{"compound": "Li7Pt2", "space_group": "P-31m, No. 162", "method": "PBEsol", "lowest zone-centre optic mode frequency (negative when imaginary) [1/cm]": 74.81}
{"compound": "CuZr", "space_group": "Pm-3m", "system": "+1.5% uniaxial strain along [111]", "method": "PBEsol", "lowest zone-centre optic mode frequency (negative when imaginary) [1/cm]": 148.9}
{"compound": "Cd3Zn3Se5Te", "space_group": "P3m1, No. 156", "method": "PET-MAD-S 1.6 (machine-learned potential)", "lowest zone-centre optic mode frequency (negative when imaginary) [1/cm]": 23.72}
{"compound": "MnCu3Te2Se2", "space_group": "Cmm2", "method": "SevenNet-l3i5 (machine-learned potential)", "lowest zone-centre optic mode frequency (negative when imaginary) [1/cm]": 51.22}
{"compound": "P4SO6", "space_group": "P2_1/c, No. 14", "system": "at 3 GPa", "method": "PET-OMat-S+D3(BJ) (machine-learned potential)", "lowest zone-centre optic mode frequency (negative when imaginary) [1/cm]": 51.65}
{"compound": "Ba2AlBi5", "space_group": "I4mm, No. 107", "method": "PBEsol", "lowest zone-centre optic mode frequency (negative when imaginary) [1/cm]": 25.39}
{"compound": "ZnPdAg3", "space_group": "Cm", "method": "PET-MAD-S 1.6 (machine-learned potential)", "lowest zone-centre optic mode frequency (negative when imaginary) [1/cm]": 75.95}
{"compound": "Lu2Cu2SrPbTe6", "space_group": "Amm2, No. 38", "method": "PBEsol", "lowest zone-centre optic mode frequency (negative when imaginary) [1/cm]": 28.02}
{"compound": "Ti2MnIr2CoAl2", "space_group": "P-4m2, No. 115", "method": "MACE-MPA-0 (machine-learned potential)", "lowest zone-centre optic mode frequency (negative when imaginary) [1/cm]": 110.9}
{"compound": "Sc2Pd3ZnSi4", "space_group": "P-4m2", "method": "MACE-MPA-0 (machine-learned potential)", "lowest zone-centre optic mode frequency (negative when imaginary) [1/cm]": 67.98}
{"compound": "UAs", "space_group": "P63/mmc", "method": "LDA", "lowest zone-centre optic mode frequency (negative when imaginary) [1/cm]": 45.51}
{"compound": "ordered In0.6Al0.4As0.8Sb0.2", "space_group": "R3m, No. 160", "method": "SevenNet-l3i5 (machine-learned potential)", "lowest zone-centre optic mode frequency (negative when imaginary) [1/cm]": 31.40}
{"compound": "InPS2", "space_group": "R-3m, No. 166", "method": "PBEsol", "lowest zone-centre optic mode frequency (negative when imaginary) [1/cm]": -262.4}
{"compound": "PdNi2In", "space_group": "P4/mmm, No. 123", "method": "PBEsol", "lowest zone-centre optic mode frequency (negative when imaginary) [1/cm]": 119.4}
{"compound": "W4PdGaS8", "space_group": "F-43m, No. 216", "method": "PBEsol", "lowest zone-centre optic mode frequency (negative when imaginary) [1/cm]": 90.97}
{"compound": "FePt2Mn", "space_group": "Pmmm, No. 47", "method": "rVV10", "remark": "not the ground state", "lowest zone-centre optic mode frequency (negative when imaginary) [1/cm]": 82.50}
{"compound": "CaLa2ZrO6", "space_group": "R3, No. 146", "method": "MACE-MPA-0+D3(BJ) (machine-learned potential)", "lowest zone-centre optic mode frequency (negative when imaginary) [1/cm]": 111.6}
{"compound": "ordered Mg0.25Hg0.5Zn0.25Te", "space_group": "I-4, No. 82", "method": "MACE-MPA-0 (machine-learned potential)", "lowest zone-centre optic mode frequency (negative when imaginary) [1/cm]": 28.62}
{"compound": "Zr2FeAs2", "space_group": "P6_3/mmc, No. 194", "method": "SevenNet-l3i5 (machine-learned potential)", "remark": "doubtful: it relaxed to a cell whose proportions differ from the given one's by over 8%", "lowest zone-centre optic mode frequency (negative when imaginary) [1/cm]": -61.45}
{"compound": "InBiNb2O8", "space_group": "I-4, No. 82", "method": "CHGNet 0.3.0+D3(BJ) (machine-learned potential)", "lowest zone-centre optic mode frequency (negative when imaginary) [1/cm]": 80.24}
{"compound": "Co3Zn2Pb", "space_group": "P-3m1, No. 164", "method": "PET-OMat-S (machine-learned potential)", "lowest zone-centre optic mode frequency (negative when imaginary) [1/cm]": 107.9}
{"compound": "Fe5Co2", "space_group": "C2/m, No. 12", "method": "MACE-MPA-0 (machine-learned potential)", "lowest zone-centre optic mode frequency (negative when imaginary) [1/cm]": 155.3}
{"compound": "PtCuAl2", "space_group": "Cmme, No. 67", "method": "PET-OMat-S (machine-learned potential)", "lowest zone-centre optic mode frequency (negative when imaginary) [1/cm]": 65.38}
{"compound": "MgTaAu6", "space_group": "P4/mmm, No. 123", "method": "HISS", "lowest zone-centre optic mode frequency (negative when imaginary) [1/cm]": 44.37}